* tetragonal BeSiS₃ in No. 122: DFT (r2SCAN) density 2.44 g/cm³, cohesive energy E_c 4.35 eV per atom
* orthorhombic CaO₂ in No. 58: DFT (r2SCAN) density 3.22 g/cm³, energy above the convex hull of competing phases 73 meV/atom, cohesive energy E_c 4.68 eV per atom [experimental value: CaO2 (I4/mmm): density 3.23 g/cm³]
* hexagonal AuCoO₂ in No. 194: r2SCAN+U density 10.88 g/cm³, energy above the convex hull of competing phases -37 meV/atom
* tetragonal Na₄Fe₃Ge₃O₁₅ in No. 81: r2SCAN+U density 3.04 g/cm³, energy above the convex hull of competing phases 42 meV/atom
* orthorhombic CuCsO in No. 64: r2SCAN+U density 4.85 g/cm³, energy above the convex hull of competing phases 33 meV/atom
* tetragonal Zn₂Ni₄CoSi₈ in No. 87: DFT (r2SCAN) density 5.49 g/cm³, energy above the convex hull of competing phases 29 meV/atom, cohesive energy E_c 4.59 eV per atom, total density of states (TDOS) at E_F 0.29 per eV per atom
* cubic Re₂PaGe in No. 225: DFT-PBEsol density 16.31 g/cm³, total density of states (TDOS) at E_F 0.91 per eV per atom
* monoclinic Ti₄Hg₃SrO₁₂ in No. 12: DFT (r2SCAN) density 6.45 g/cm³, energy above the convex hull of competing phases 71 meV/atom, cohesive energy E_c 5.21 eV per atom
* orthorhombic WSb₂O₆ in No. 31: DFT (r2SCAN) density 6.72 g/cm³, energy above the convex hull of competing phases 21 meV/atom, cohesive energy E_c 5.16 eV per atom [experimental value: WSb2O6 (tungstibite, P21212): density 6.9 g/cm³ (single crystal)]
* Y3Zn2Al2Ge4As in R3m: DFT (r2SCAN) density 5.22 g/cm³, energy above the convex hull of competing phases 87 meV/atom, cohesive energy E_c 4.06 eV per atom, total density of states (TDOS) at E_F 0.36 per eV per atom
* Ir4Si5 in P21/m: DFT (r2SCAN) density 11.58 g/cm³, energy above the convex hull of competing phases -4 meV/atom, cohesive energy E_c 6.48 eV per atom, total density of states (TDOS) at E_F 0.14 per eV per atom
* Ba2SrC6F5 in P-6m2: DFT (r2SCAN) density 4.75 g/cm³, cohesive energy E_c 6.25 eV per atom, total density of states (TDOS) at E_F 0.121 per eV per atom
* hexagonal TiTlS₂ in No. 194: DFT (r2SCAN) density 6.13 g/cm³, energy above the convex hull of competing phases 15 meV/atom, cohesive energy E_c 4.37 eV per atom, total density of states (TDOS) at E_F 0.59 per eV per atom
* rhombohedral InAsF₆ in No. 148: r2SCAN+rVV10 density 4.37 g/cm³, energy above the convex hull of competing phases 284 meV/atom, cohesive energy E_c 3.63 eV per atom
* tetragonal V₂O₅ in No. 85: r2SCAN+rVV10 density 3.54 g/cm³, energy above the convex hull of competing phases 34 meV/atom, cohesive energy E_c 5.92 eV per atom [experimental value: V2O5 (Pmmn): cohesive energy 5.6292 eV per atom (0 K); V2O5 (α, Pmmn): density 3.4 g/cm³]
* orthorhombic ZrCuTlTe₃ in No. 63: DFT (r2SCAN) density 7.12 g/cm³, cohesive energy E_c 3.77 eV per atom, total density of states (TDOS) at E_F 0.032 per eV per atom
* orthorhombic NiGe in Pnma: DFT (r2SCAN) density 8.20 g/cm³, energy above the convex hull of competing phases -38 meV/atom, cohesive energy E_c 4.53 eV per atom, total density of states (TDOS) at E_F 0.29 per eV per atom
* rhombohedral MoVSc₂C₄ in No. 166: DFT (r2SCAN) density 5.49 g/cm³, energy above the convex hull of competing phases 81 meV/atom, cohesive energy E_c 6.61 eV per atom, total density of states (TDOS) at E_F 0.34 per eV per atom
* monoclinic Li₄C₄As in No. 11: DFT (r2SCAN) density 2.28 g/cm³, cohesive energy E_c 4.71 eV per atom, total density of states (TDOS) at E_F 0.223 per eV per atom
* PtTe5 in P-3m1: r2SCAN+D4 density 7.96 g/cm³, energy above the convex hull of competing phases 57 meV/atom, total density of states (TDOS) at E_F 0.23 per eV per atom
* ZnO in P42/mnm: DFT (r2SCAN) density 5.45 g/cm³, energy above the convex hull of competing phases 33 meV/atom, cohesive energy E_c 3.73 eV per atom [experimental value: ZnO (phase not stated): density 5606 kg/m³ (hexagonal); ZnO (wurtzite, P63mc): cohesive energy 3.76 eV per atom]
* Hg2Ni3TeO8 in P2/c: r2SCAN+U density 7.22 g/cm³, energy above the convex hull of competing phases 26 meV/atom
* Ni3CuGe6 in I4/mmm: DFT (r2SCAN) density 7.64 g/cm³, energy above the convex hull of competing phases 174 meV/atom, cohesive energy E_c 4.10 eV per atom, total density of states (TDOS) at E_F 0.32 per eV per atom
* rhombohedral In₃CuS₄ in No. 160: DFT (r2SCAN) density 5.14 g/cm³, energy above the convex hull of competing phases 98 meV/atom, cohesive energy E_c 3.43 eV per atom